Computed values

Ga6Al2P4Sb3As (Cm); OFR2 (remark: doubtful: it includes the strain energy of another functional's geometry); energy of mixing from Ga3AlP2Sb2 and Ga3AlP2As2 in the Pm structure: 6.301 meV/atom